Relaxed structures from a DFT study of H2 adsorbed on Si-terminated MnP-type RhSi(011) (axes b < a < c) precovered with 12.6 Si per nm²

They can include metastable forms and reference structures, such as a clean host or a free molecule. Learned potentials proposed many of the starting structures, and made any amorphous part.

A slab (H2Rh48Si68), relaxed in rev-vdW-DF2 with the first 48 atoms held:
118
Lattice="13.2151 0 0 -5.5688 11.9845 0 0 0 25" pbc="T T F"
Si 12.645 1.027 6
Si 5.431 1.414 6
Si 7.949 4.023 6
Si 0.735 4.41 6
Si 3.253 7.019 6
Si 9.255 7.406 6
Si -1.443 10.016 6
Si 4.559 10.403 6
Rh 10.353 0.718 6.726
Rh 1.421 2.201 6.726
Rh 5.657 3.714 6.726
Rh 9.94 5.197 6.726
Rh 0.961 6.71 6.726
Rh 5.244 8.194 6.726
Rh -3.735 9.707 6.726
Rh 0.548 11.19 6.726
Rh 3.475 0.243 6.992
Rh 7.711 1.756 6.992
Rh -1.221 3.239 6.992
Rh 3.015 4.752 6.992
Rh 7.298 6.235 6.992
Rh -1.681 7.748 6.992
Rh 2.602 9.231 6.992
Rh 6.838 10.744 6.992
Si 3.701 2.543 7.718
Si 9.702 2.93 7.718
Si -0.995 5.539 7.718
Si 5.006 5.926 7.718
Si 7.524 8.535 7.718
Si 0.31 8.922 7.718
Si 2.828 11.531 7.718
Si -4.386 11.918 7.718
Si 0.161 2.173 8.795
Si 6.162 2.559 8.795
Si 8.68 5.169 8.795
Si 1.466 5.556 8.795
Si 3.984 8.165 8.795
Si -3.23 8.552 8.795
Si -0.712 11.161 8.795
Si 5.289 11.548 8.795
Rh 6.848 0.35 9.521
Rh 11.084 1.863 9.521
Rh 2.152 3.346 9.521
Rh 6.388 4.859 9.521
Rh -2.544 6.343 9.521
Rh 1.692 7.856 9.521
Rh 5.975 9.339 9.521
Rh -3.004 10.852 9.521
Rh 4.213 1.4 9.786
Rh 8.452 2.929 9.816
Rh -0.474 4.404 9.803
Rh 3.762 5.916 9.815
Rh 8.056 7.4 9.79
Rh -0.949 8.911 9.787
Rh 3.343 10.39 9.767
Rh 7.59 11.931 9.762
Si 9.101 0.705 10.536
Si 1.94 1.082 10.517
Si 4.447 3.689 10.527
Si 10.451 4.091 10.489
Si -0.29 6.718 10.516
Si 5.805 7.052 10.501
Si 8.249 9.716 10.465
Si 1.072 10.065 10.476
Si 4.745 9.381 11.546
Si 5.616 0.39 11.58
Si 11.617 0.797 11.571
Si 0.942 3.386 11.599
Si 9.44 6.373 11.632
Si 2.237 6.762 11.571
Si -2.487 9.749 11.605
Si 6.936 3.808 11.664
Rh 6.766 10.613 12.234
Rh 3.318 0.098 12.382
Rh 7.623 1.555 12.405
Rh -1.371 3.055 12.372
Rh 2.915 4.55 12.424
Rh 7.153 6.115 12.443
Rh -1.779 7.544 12.408
Rh 2.485 9.085 12.351
Rh 4.483 7.059 12.545
Rh 8.732 8.557 12.529
Rh -0.229 10.052 12.455
Rh 0.68 1.125 12.636
Rh 4.981 2.582 12.615
Rh 9.202 4.065 12.556
Rh 0.271 5.564 12.591
Rh 4.098 11.542 12.635
Si 1.701 11.286 13.245
Si 2.659 2.341 13.348
Si 5.212 4.841 13.338
Si -2.056 5.328 13.337
Si 0.553 7.918 13.301
Si 6.391 8.399 13.261
Si -4.159 10.845 13.284
Si 9.972 1.823 13.368
Si -0.547 2.213 14.417
Si 1.907 5.497 14.399
Si 5.587 10.414 14.387
Si 6.468 1.437 14.547
Si 3.06 7.697 14.466
Si -1.94 11.245 14.642
Si 3.242 10.059 14.731
Si 7.358 11.889 14.834
Si 9.02 4.879 14.861
Si 7.604 6.777 14.87
Si -2.003 7.742 14.874
Si 8.519 2.583 15.018
Si -0.206 4.489 14.952
Si 5.188 6.467 15.024
Si 9.045 8.613 15
Si -0.341 9.517 15.009
Si 4.116 1.538 15.059
Si 1.37 11.162 15.784
Si -2.127 5.58 15.898
Si -3.998 10.782 15.875
H 0.797 7.639 17.457
H 1.251 7.197 17.863

A slab (H2Rh48Si68), relaxed in rev-vdW-DF2 with the first 48 atoms held:
118
Lattice="13.2151 0 0 -5.5688 11.9845 0 0 0 25" pbc="T T F"
Si 12.645 1.027 6
Si 5.431 1.414 6
Si 7.949 4.023 6
Si 0.735 4.41 6
Si 3.253 7.019 6
Si 9.255 7.406 6
Si -1.443 10.016 6
Si 4.559 10.403 6
Rh 10.353 0.718 6.726
Rh 1.421 2.201 6.726
Rh 5.657 3.714 6.726
Rh 9.94 5.197 6.726
Rh 0.961 6.71 6.726
Rh 5.244 8.194 6.726
Rh -3.735 9.707 6.726
Rh 0.548 11.19 6.726
Rh 3.475 0.243 6.992
Rh 7.711 1.756 6.992
Rh -1.221 3.239 6.992
Rh 3.015 4.752 6.992
Rh 7.298 6.235 6.992
Rh -1.681 7.748 6.992
Rh 2.602 9.231 6.992
Rh 6.838 10.744 6.992
Si 3.701 2.543 7.718
Si 9.702 2.93 7.718
Si -0.995 5.539 7.718
Si 5.006 5.926 7.718
Si 7.524 8.535 7.718
Si 0.31 8.922 7.718
Si 2.828 11.531 7.718
Si -4.386 11.918 7.718
Si 0.161 2.173 8.795
Si 6.162 2.559 8.795
Si 8.68 5.169 8.795
Si 1.466 5.556 8.795
Si 3.984 8.165 8.795
Si -3.23 8.552 8.795
Si -0.712 11.161 8.795
Si 5.289 11.548 8.795
Rh 6.848 0.35 9.521
Rh 11.084 1.863 9.521
Rh 2.152 3.346 9.521
Rh 6.388 4.859 9.521
Rh -2.544 6.343 9.521
Rh 1.692 7.856 9.521
Rh 5.975 9.339 9.521
Rh -3.004 10.852 9.521
Rh 4.213 1.4 9.786
Rh 8.452 2.929 9.815
Rh -0.474 4.404 9.802
Rh 3.762 5.916 9.815
Rh 8.056 7.4 9.79
Rh -0.949 8.911 9.787
Rh 3.343 10.389 9.767
Rh 7.59 11.931 9.762
Si 9.101 0.705 10.537
Si 1.94 1.082 10.517
Si 4.447 3.689 10.527
Si 10.451 4.092 10.488
Si -0.29 6.718 10.517
Si 5.805 7.052 10.501
Si 8.249 9.716 10.464
Si 1.072 10.065 10.477
Si 4.744 9.381 11.546
Si 5.617 0.39 11.581
Si 11.617 0.797 11.571
Si 0.942 3.387 11.599
Si 9.44 6.373 11.631
Si 2.236 6.763 11.572
Si -2.487 9.749 11.605
Si 6.936 3.808 11.664
Rh 6.766 10.612 12.231
Rh 3.319 0.098 12.381
Rh 7.623 1.555 12.406
Rh -1.37 3.056 12.369
Rh 2.915 4.551 12.425
Rh 7.153 6.115 12.442
Rh -1.779 7.544 12.409
Rh 2.485 9.085 12.353
Rh 4.483 7.059 12.545
Rh 8.732 8.557 12.529
Rh -0.23 10.053 12.456
Rh 0.68 1.125 12.635
Rh 4.981 2.582 12.615
Rh 9.202 4.064 12.556
Rh 0.272 5.564 12.592
Rh 4.099 11.543 12.636
Si 1.702 11.286 13.245
Si 2.659 2.341 13.348
Si 5.212 4.841 13.338
Si -2.056 5.328 13.336
Si 0.553 7.919 13.301
Si 6.39 8.399 13.26
Si -4.16 10.846 13.283
Si 9.974 1.824 13.37
Si -0.553 2.211 14.416
Si 1.907 5.496 14.401
Si 5.589 10.414 14.387
Si 6.467 1.435 14.548
Si 3.06 7.697 14.467
Si -1.937 11.242 14.641
Si 3.243 10.061 14.732
Si 7.359 11.889 14.832
Si 9.02 4.88 14.86
Si 7.605 6.778 14.869
Si -2.002 7.741 14.875
Si 8.515 2.586 15.013
Si -0.207 4.487 14.951
Si 5.189 6.468 15.024
Si 9.046 8.614 15
Si -0.338 9.514 15.013
Si 4.114 1.536 15.058
Si 1.371 11.162 15.785
Si -2.127 5.578 15.897
Si -3.998 10.783 15.874
H 10.337 0.833 17.247
H 10.683 0.482 17.816

A slab (H2Rh48Si68), relaxed in rev-vdW-DF2 with the first 48 atoms held:
118
Lattice="13.2151 0 0 -5.5688 11.9845 0 0 0 25" pbc="T T F"
Si 12.645 1.027 6
Si 5.431 1.414 6
Si 7.949 4.023 6
Si 0.735 4.41 6
Si 3.253 7.019 6
Si 9.255 7.406 6
Si -1.443 10.016 6
Si 4.559 10.403 6
Rh 10.353 0.718 6.726
Rh 1.421 2.201 6.726
Rh 5.657 3.714 6.726
Rh 9.94 5.197 6.726
Rh 0.961 6.71 6.726
Rh 5.244 8.194 6.726
Rh -3.735 9.707 6.726
Rh 0.548 11.19 6.726
Rh 3.475 0.243 6.992
Rh 7.711 1.756 6.992
Rh -1.221 3.239 6.992
Rh 3.015 4.752 6.992
Rh 7.298 6.235 6.992
Rh -1.681 7.748 6.992
Rh 2.602 9.231 6.992
Rh 6.838 10.744 6.992
Si 3.701 2.543 7.718
Si 9.702 2.93 7.718
Si -0.995 5.539 7.718
Si 5.006 5.926 7.718
Si 7.524 8.535 7.718
Si 0.31 8.922 7.718
Si 2.828 11.531 7.718
Si -4.386 11.918 7.718
Si 0.161 2.173 8.795
Si 6.162 2.559 8.795
Si 8.68 5.169 8.795
Si 1.466 5.556 8.795
Si 3.984 8.165 8.795
Si -3.23 8.552 8.795
Si -0.712 11.161 8.795
Si 5.289 11.548 8.795
Rh 6.848 0.35 9.521
Rh 11.084 1.863 9.521
Rh 2.152 3.346 9.521
Rh 6.388 4.859 9.521
Rh -2.544 6.343 9.521
Rh 1.692 7.856 9.521
Rh 5.975 9.339 9.521
Rh -3.004 10.852 9.521
Rh 4.214 1.4 9.785
Rh 8.452 2.929 9.816
Rh -0.474 4.404 9.803
Rh 3.762 5.916 9.815
Rh 8.056 7.4 9.79
Rh -0.949 8.911 9.787
Rh 3.343 10.39 9.767
Rh 7.59 11.931 9.762
Si 9.101 0.705 10.537
Si 1.94 1.082 10.516
Si 4.447 3.689 10.527
Si 10.451 4.091 10.489
Si -0.29 6.717 10.517
Si 5.805 7.052 10.501
Si 8.249 9.716 10.464
Si 1.072 10.065 10.476
Si 4.744 9.381 11.546
Si 5.617 0.39 11.58
Si 11.617 0.797 11.571
Si 0.941 3.386 11.599
Si 9.44 6.373 11.632
Si 2.236 6.762 11.571
Si -2.487 9.748 11.604
Si 6.936 3.808 11.664
Rh 6.766 10.613 12.233
Rh 3.318 0.098 12.38
Rh 7.623 1.555 12.406
Rh -1.371 3.055 12.372
Rh 2.915 4.55 12.424
Rh 7.153 6.115 12.443
Rh -1.779 7.544 12.408
Rh 2.484 9.084 12.351
Rh 4.483 7.058 12.544
Rh 8.731 8.556 12.527
Rh -0.23 10.053 12.455
Rh 0.68 1.125 12.635
Rh 4.981 2.582 12.615
Rh 9.202 4.064 12.557
Rh 0.272 5.564 12.591
Rh 4.099 11.542 12.635
Si 1.702 11.286 13.245
Si 2.659 2.341 13.347
Si 5.212 4.841 13.339
Si -2.056 5.328 13.337
Si 0.552 7.919 13.303
Si 6.39 8.398 13.261
Si -4.159 10.845 13.282
Si 9.973 1.822 13.369
Si -0.548 2.211 14.417
Si 1.909 5.495 14.4
Si 5.589 10.413 14.388
Si 6.468 1.437 14.547
Si 3.06 7.697 14.464
Si -1.936 11.242 14.638
Si 3.243 10.06 14.731
Si 7.36 11.887 14.834
Si 9.02 4.881 14.861
Si 7.607 6.782 14.87
Si -1.995 7.741 14.876
Si 8.518 2.585 15.015
Si -0.207 4.488 14.95
Si 5.19 6.47 15.023
Si 9.052 8.614 14.996
Si -0.336 9.517 15.012
Si 4.115 1.536 15.058
Si 1.373 11.162 15.785
Si -2.125 5.579 15.898
Si -3.995 10.782 15.874
H 1.303 7.137 17.468
H 0.897 7.653 17.836

A slab (H2Rh48Si68), relaxed in rev-vdW-DF2 with the first 48 atoms held:
118
Lattice="13.2151 0 0 -5.5688 11.9845 0 0 0 25" pbc="T T F"
Si 12.645 1.027 6
Si 5.431 1.414 6
Si 7.949 4.023 6
Si 0.735 4.41 6
Si 3.253 7.019 6
Si 9.255 7.406 6
Si -1.443 10.016 6
Si 4.559 10.403 6
Rh 10.353 0.718 6.726
Rh 1.421 2.201 6.726
Rh 5.657 3.714 6.726
Rh 9.94 5.197 6.726
Rh 0.961 6.71 6.726
Rh 5.244 8.194 6.726
Rh -3.735 9.707 6.726
Rh 0.548 11.19 6.726
Rh 3.475 0.243 6.992
Rh 7.711 1.756 6.992
Rh -1.221 3.239 6.992
Rh 3.015 4.752 6.992
Rh 7.298 6.235 6.992
Rh -1.681 7.748 6.992
Rh 2.602 9.231 6.992
Rh 6.838 10.744 6.992
Si 3.701 2.543 7.718
Si 9.702 2.93 7.718
Si -0.995 5.539 7.718
Si 5.006 5.926 7.718
Si 7.524 8.535 7.718
Si 0.31 8.922 7.718
Si 2.828 11.531 7.718
Si -4.386 11.918 7.718
Si 0.161 2.173 8.795
Si 6.162 2.559 8.795
Si 8.68 5.169 8.795
Si 1.466 5.556 8.795
Si 3.984 8.165 8.795
Si -3.23 8.552 8.795
Si -0.712 11.161 8.795
Si 5.289 11.548 8.795
Rh 6.848 0.35 9.521
Rh 11.084 1.863 9.521
Rh 2.152 3.346 9.521
Rh 6.388 4.859 9.521
Rh -2.544 6.343 9.521
Rh 1.692 7.856 9.521
Rh 5.975 9.339 9.521
Rh -3.004 10.852 9.521
Rh 4.213 1.4 9.786
Rh 8.452 2.929 9.816
Rh -0.474 4.404 9.803
Rh 3.762 5.916 9.815
Rh 8.056 7.4 9.79
Rh -0.949 8.911 9.787
Rh 3.343 10.389 9.767
Rh 7.59 11.932 9.762
Si 9.101 0.705 10.537
Si 1.94 1.082 10.517
Si 4.447 3.689 10.527
Si 10.451 4.091 10.488
Si -0.29 6.718 10.517
Si 5.805 7.052 10.501
Si 8.249 9.716 10.464
Si 1.072 10.065 10.477
Si 4.743 9.38 11.546
Si 5.616 0.39 11.58
Si 11.617 0.797 11.571
Si 0.942 3.387 11.599
Si 9.44 6.373 11.631
Si 2.236 6.763 11.572
Si -2.487 9.749 11.605
Si 6.936 3.807 11.664
Rh 6.765 10.612 12.23
Rh 3.318 0.098 12.382
Rh 7.623 1.555 12.406
Rh -1.371 3.056 12.37
Rh 2.915 4.55 12.425
Rh 7.153 6.115 12.443
Rh -1.779 7.544 12.409
Rh 2.485 9.085 12.353
Rh 4.483 7.058 12.546
Rh 8.731 8.556 12.528
Rh -0.23 10.052 12.456
Rh 0.68 1.125 12.636
Rh 4.981 2.581 12.615
Rh 9.202 4.064 12.556
Rh 0.271 5.564 12.592
Rh 4.099 11.542 12.636
Si 1.701 11.286 13.245
Si 2.659 2.341 13.348
Si 5.212 4.841 13.339
Si -2.056 5.328 13.336
Si 0.552 7.918 13.301
Si 6.391 8.399 13.26
Si -4.16 10.845 13.283
Si 9.974 1.823 13.369
Si -0.551 2.212 14.416
Si 1.907 5.498 14.4
Si 5.589 10.415 14.386
Si 6.467 1.437 14.547
Si 3.061 7.698 14.467
Si -1.937 11.242 14.641
Si 3.244 10.062 14.731
Si 7.359 11.889 14.834
Si 9.019 4.881 14.86
Si 7.605 6.78 14.869
Si -2.002 7.742 14.875
Si 8.516 2.586 15.013
Si -0.207 4.488 14.951
Si 5.189 6.469 15.023
Si 9.046 8.615 14.999
Si -0.338 9.514 15.013
Si 4.114 1.536 15.058
Si 1.371 11.164 15.784
Si -2.128 5.579 15.896
Si -3.998 10.784 15.875
H 10.15 0.605 17.302
H 10.684 0.403 17.793

A slab (H2Rh48Si68), relaxed in rev-vdW-DF2 with the first 48 atoms held:
118
Lattice="13.2151 0 0 -5.5688 11.9845 0 0 0 25" pbc="T T F"
Si 12.645 1.027 6
Si 5.431 1.414 6
Si 7.949 4.023 6
Si 0.735 4.41 6
Si 3.253 7.019 6
Si 9.255 7.406 6
Si -1.443 10.016 6
Si 4.559 10.403 6
Rh 10.353 0.718 6.726
Rh 1.421 2.201 6.726
Rh 5.657 3.714 6.726
Rh 9.94 5.197 6.726
Rh 0.961 6.71 6.726
Rh 5.244 8.194 6.726
Rh -3.735 9.707 6.726
Rh 0.548 11.19 6.726
Rh 3.475 0.243 6.992
Rh 7.711 1.756 6.992
Rh -1.221 3.239 6.992
Rh 3.015 4.752 6.992
Rh 7.298 6.235 6.992
Rh -1.681 7.748 6.992
Rh 2.602 9.231 6.992
Rh 6.838 10.744 6.992
Si 3.701 2.543 7.718
Si 9.702 2.93 7.718
Si -0.995 5.539 7.718
Si 5.006 5.926 7.718
Si 7.524 8.535 7.718
Si 0.31 8.922 7.718
Si 2.828 11.531 7.718
Si -4.386 11.918 7.718
Si 0.161 2.173 8.795
Si 6.162 2.559 8.795
Si 8.68 5.169 8.795
Si 1.466 5.556 8.795
Si 3.984 8.165 8.795
Si -3.23 8.552 8.795
Si -0.712 11.161 8.795
Si 5.289 11.548 8.795
Rh 6.848 0.35 9.521
Rh 11.084 1.863 9.521
Rh 2.152 3.346 9.521
Rh 6.388 4.859 9.521
Rh -2.544 6.343 9.521
Rh 1.692 7.856 9.521
Rh 5.975 9.339 9.521
Rh -3.004 10.852 9.521
Rh 4.213 1.4 9.785
Rh 8.452 2.929 9.816
Rh -0.474 4.404 9.803
Rh 3.762 5.916 9.815
Rh 8.056 7.4 9.79
Rh -0.949 8.911 9.787
Rh 3.343 10.39 9.767
Rh 7.59 11.931 9.762
Si 9.101 0.705 10.537
Si 1.94 1.082 10.517
Si 4.447 3.689 10.527
Si 10.451 4.091 10.489
Si -0.29 6.718 10.516
Si 5.805 7.052 10.501
Si 8.249 9.716 10.465
Si 1.072 10.065 10.476
Si 4.744 9.381 11.546
Si 5.616 0.39 11.58
Si 11.617 0.797 11.571
Si 0.942 3.386 11.599
Si 9.44 6.373 11.632
Si 2.236 6.762 11.571
Si -2.487 9.749 11.605
Si 6.936 3.808 11.664
Rh 6.766 10.613 12.233
Rh 3.318 0.098 12.381
Rh 7.623 1.555 12.405
Rh -1.371 3.055 12.372
Rh 2.915 4.55 12.424
Rh 7.153 6.115 12.443
Rh -1.779 7.544 12.408
Rh 2.484 9.084 12.351
Rh 4.483 7.059 12.545
Rh 8.731 8.556 12.528
Rh -0.23 10.053 12.455
Rh 0.68 1.125 12.636
Rh 4.981 2.582 12.615
Rh 9.202 4.065 12.556
Rh 0.271 5.564 12.591
Rh 4.099 11.542 12.635
Si 1.701 11.286 13.245
Si 2.659 2.341 13.348
Si 5.212 4.841 13.338
Si -2.056 5.328 13.336
Si 0.553 7.918 13.302
Si 6.39 8.398 13.261
Si -4.159 10.845 13.283
Si 9.972 1.823 13.368
Si -0.547 2.212 14.417
Si 1.907 5.497 14.399
Si 5.588 10.414 14.387
Si 6.468 1.437 14.546
Si 3.06 7.697 14.465
Si -1.939 11.244 14.641
Si 3.242 10.059 14.731
Si 7.358 11.888 14.834
Si 9.019 4.88 14.861
Si 7.605 6.779 14.869
Si -2.001 7.742 14.874
Si 8.518 2.584 15.016
Si -0.207 4.489 14.951
Si 5.188 6.468 15.024
Si 9.047 8.614 14.999
Si -0.339 9.517 15.01
Si 4.115 1.538 15.059
Si 1.371 11.162 15.784
Si -2.127 5.58 15.897
Si -3.998 10.783 15.875
H 0.717 7.629 17.524
H 1.272 7.196 17.79
